Computed values

With r²SCAN+rVV10, we obtain for rhombohedral ZnPtF6(01-12)/monoclinic BiVO4(010) an ideal work of separation (W_sep) of 0.849 J/m2, a smallest cross-interface atomic separation of 2.03 Å and an interface dipole barrier of 1.56 eV. With r²SCAN+rVV10, we obtain for tetragonal NbP(101)/orthorhombic RuP2(001) (remark: this method failed a lab check: work of separation) an ideal work of separation (W_sep) of 3.25 J/m2. With r2SCAN, we obtain for NbSi2 on InAs(001) an interfacial energy σ of 1.26 J/m2. With r²SCAN+rVV10, we obtain for Fm-3m NaI(100) on P21/c CaTiSiO5(100) an ideal work of separation (W_sep) of 0.368 J/m2, a smallest cross-interface atomic separation of 2.30 Å and an interface dipole barrier of 0.304 eV. Calculations on a film of fcc Pt(110) on sulvanite-type Cu3TaTe4(110) with r²SCAN+rVV10 with HSE06 band edges (remark: this method failed a lab check: a barrier's change between two metals on one substrate) yield a Schottky barrier height for electrons of 0.712 eV and a Schottky barrier height for holes of 0.920 eV. With r²SCAN+rVV10, we obtain for Au(111) on Sr-ended SrHfO3(101) (orthorhombic perovskite structure) (remark: this method failed a lab check: a work of adhesion's change between two substrates) a separation work of 0.840 J/m2, a work of adhesion (capped at twice the metal surface energy) of 0.842 J/m2 and a wetting angle θ of 108 deg. With r²SCAN+rVV10, we obtain for the graphite/single-layer HfSe2 junction an unrelaxed work of separation W_sep of 0.289 J/m2, an interlayer spacing at the contact of 3.55 Å, a work function Φ of the contact of 4.31 eV and a vacuum level change (sheet-covered minus bare surface) of 0.675 eV. With r²SCAN+rVV10 with HSE06 band edges, we obtain for a film of β-W(110) on tetragonal AlInAs2(100) [zincblende (110)] (remark: this method failed a lab check: a barrier's change between two metals on one substrate) a Schottky barrier height for electrons of 0.521 eV and a Schottky barrier height for holes of 0.877 eV. Calculations on hexagonal WB2(0001)/hexagonal Mg(0001) with r²SCAN+rVV10 yield an ideal work of separation (W_sep) of 2.78 J/m2, a smallest cross-interface atomic separation of 2.78 Å and a work function of the film minus that of the substrate of 1.03 eV. With r²SCAN+rVV10, we obtain for cubic Ba2MgWO6(110)/cubic SrTiO3(110), coincidence cell 2 an ideal work of separation (W_sep) of 0.909 J/m2, a smallest cross-interface atomic separation of 2.16 Å and an interface dipole barrier of -0.590 eV. Calculations on GaSe(0001) (P6_3/mmc)/cubic BeSe(111)A with r²SCAN+rVV10 yield an ideal work of separation (W_sep) of 0.331 J/m2, a smallest cross-interface atomic separation of 3.00 Å and an interface dipole barrier of -0.539 eV. With r²SCAN+rVV10 with HSE06 band edges, we obtain for Pnma YCrO3(001) on P-43m Cu3TaS4(110) a valence band offset Ev(film) − Ev(substrate) of -0.936 eV and a conduction band offset Ec(film) − Ec(substrate) of 0.649 eV.